Simulation summary

When H diffusion along the Σ17 (410)[001] symmetric tilt grain boundary in fcc Cu is calculated with DFT-r2SCAN (remark: this method missed its lab check), the segregation energy relative to the most stable site in bulk Cu (negative = favourable) is -0.27 eV.

When Zn diffusion along the coincidence interface of Cu(111) with bcc Ta(110) (14:10 interface supercell, azimuthal rotation 10.2°, misfit strain of 3.1% and -2.7% taken up by Ta) is calculated with DFT-PBEsol (remark: the same calculation in r2SCAN missed its lab check; an idealized interface), the segregation energy relative to the most stable site in bulk Cu (negative = favourable) is -0.06 eV.

We ran RPBE on Co diffusion along the coincidence interface of Cu(111) with Ti-terminated TiN(111) (matched at 4:3 surface cells, rotated by 30°, TiN strained by -2.4% and -2.4%) (remark: the same calculation in r2SCAN missed its lab check; an idealized interface) and found that its segregation energy relative to the most stable site in bulk Cu (negative = favourable) is -0.39 eV.